First-principles data

Q: What does r2SCAN+rVV10 with HSE06 band edges give for an antimony monovacancy in CaAgSbTe3 [P21/m] (remark: further charges may be stable)?
A: The (−3/+1) CTL above the VBM is 0.13 eV and the (−3/+1) CTL below the CBM is 1.09 eV.

Task: estimate the PBE0 result for P on Si's site next to Si on N's site in beta-Si3N4 [P63/m] (remark: some electrons of P_Si–Si_N(-3) may be the host's own; some electrons of P_Si–Si_N(-4) may be the host's own; P_Si–Si_N(-4) may not be converged; P_Si–Si_N can rearrange into a lower defect; the host may rearrange around P_Si–Si_N(-4)).
Answer: (−4/−3) CTL above the VBM 5.77 eV

Q: What does RPA+ on r2SCAN's orbitals give for carbon hopping between interstitial positions in polar orthorhombic hafnium(IV) oxide (charge state -2) (remark: this method missed its lab check)?
A: The diffusion barrier along [0 0 1] is 1.20 eV.

Q: What does HSE06 give for the (01-12) surface plane of Na2Hf(OH)6 [R-3] (terminated by H over O and Na, from the bulk band edges)?
A: The electron affinity is -0.09 eV.

Q: What does r2SCAN+rVV10 give for a self-localized hole in AgCuCdGeSe4 [I-4] (remark: no self-trapped carrier was found)?
A: The energy gain upon self-trapping is 0.00 eV.

Q: What does HSE06 give for an interstitial hydrogen atom in CdBeTe2 [I-42d]?
A: The (−1/+1) CTL above the VBM is 1.02 eV and the (−1/+1) CTL below the CBM is 1.71 eV.

Task: estimate the r2SCAN result for the (001) surface of TmBi2O4Cl [P4/mmm] (ending in half a plane of Cl over Bi).
Answer: displacement of surface chlorine atoms away from the middle of the slab -0.34 angstrom

Task: estimate the r2SCAN+rVV10 with HSE06 band edges result for a magnesium monovacancy in ordered Mg0.25Cd0.25Zn0.5Te [I-42m] (remark: further charges may be stable).
Answer: emission FWHM at 300 K for electron capture in charge state -1 0.29 eV

Task: estimate the r2SCAN with HSE06 band edges result for a silver monovacancy in kesterite Ag2ZnSiSe4 (2c site (0, 0.5, 0.25), most favorable growth conditions for this defect).
Answer: ΔH_f (E_F = E_VBM + E_g/2) -0.04 eV

Q: What does r2SCAN+rVV10 give for Ag2PbOsCl8 [P2/m]?
A: The net magnetisation M of the isolated layer is 2 μB per formula unit, the out-of-plane distance between a layer's outermost nuclei is 3.08 angstrom, the center-to-center distance between adjacent layers in the bulk is 5.43 angstrom and the closest atomic contact between neighboring layers is 3.44 angstrom.

Q: What does HSE06 give for the gallium self-interstitial in Ga4SiO8 [C2/m]?
A: The (+1/+3) CTL above the VBM is 2.81 eV and the (+1/+3) CTL below the CBM is 1.78 eV.

Q: What does r2SCAN give for the (100) surface plane of KVO3 (potassium vanadium trioxide) [Pbcm] (terminated by O over O, V and O)?
A: The filled surface-state position with respect to the VB maximum is 0.83 eV and the direction-averaged surface stress (tensile positive) is 0.0 N/m.

Task: estimate the r2SCAN result for the (001) surface plane of CaYPt4Si4 [P4mm] (terminated by a half layer of Ca over Si).
Answer: vacuum work function 2.16 eV

Q: What does r2SCAN give for the (110) surface plane of Ca4AuSn3 [P4/mmm] (terminated by Ca4AuSn3 over Ca4AuSn3)?
A: The vacuum work function is 3.08 eV.

Task: estimate the HSE06 result for the (10-14) surface plane of Ba3Mn2IrO9 [R-3m] (terminated by a half layer of O over Mn2O2, from the bulk band edges).
Answer: electron affinity 5.03 eV

Q: What does r2SCAN with HSE06 band edges give for CuMg2AlSe4 [I-42m]?
A: The Fermi-level limit for hole doping measured upward from the top of the valence band is 0.68 eV and the n-type Fermi-level limit below the conduction band edge is 1.03 eV.